crystal  symmetry  case  theory  remark  result
CsZn₄As₃  P4/mmm  temperature: 300 K  DFT (r2SCAN)  -  phonon frequency below which 50% of the heat is carried for a grain size of 100 nm 48 cm^-1; phonon frequency below which 90% of the heat is carried for a grain size of 100 nm 109 cm^-1
Rb₃Fe₂S₄  Pnma  -  r²SCAN+rVV10  -  S a-axis RMS displacement at 298 K 0.125 Å; rms displacement of S along the b axis at 298 K 0.120 Å; root-mean-square displacement of sulfur along the c axis at 298 K 0.126 Å
Bi₃InSe₆  R3m  electron carriers  HSE06+SOC  -  S at carrier concentration 1e+18 cm⁻³ and T = 300 K -289 μV/K; S at carrier concentration 1e+19 cm⁻³ and T = 300 K -124 μV/K; S at carrier concentration 1e+20 cm⁻³ and T = 300 K -23 μV/K
KNd(SO₄)₂  P1̄  temperature: 300 K  DFT (r2SCAN)  -  phonon thermal conductivity 0.97 W/(m K); monoisotopic lattice thermal conductivity 0.98 W/(m K); κ_ph with boundary scattering for 100 nm grains 0.89 W/(m K); lattice thermal diffusivity α_L 0.47 mm²/s; heat capacity at constant volume (C_v) 2.09 MJ/(m³ K); anharmonic phonon linewidth as a percentage of phonon frequency (weighted by heat capacity) 5.2
ZnAl₂Se₃S  P1  temperature: 300 K  DFT (r2SCAN)  -  third- to second-order force ratio F_3/F_2 in percent at classical thermal displacements 17; 100 × τ_4ph⁻¹/τ_total⁻¹ for heat-carrying modes 7; tunnelling contribution as a percentage of thermal conductivity 0.00
Ba₂BiInSe₅  Cmc2₁  -  r²SCAN+rVV10  -  vib. free energy (50 K) 19 meV atom⁻¹; vib. free energy (100 K) 12 meV atom⁻¹; vib. free energy (200 K) -17 meV atom⁻¹; vib. free energy (298 K) -57 meV atom⁻¹; vib. free energy (600 K) -225 meV atom⁻¹; vib. free energy (1000 K) -507 meV atom⁻¹
cobalt metaphosphate  C2/c  -  r²SCAN+U  without LO-TO splitting  ω_max(Γ) 1330 cm^-1
Nd2MoO6  I41/acd  -  DFT (r2SCAN)  without LO-TO splitting  ω_max(Γ) 917 cm^-1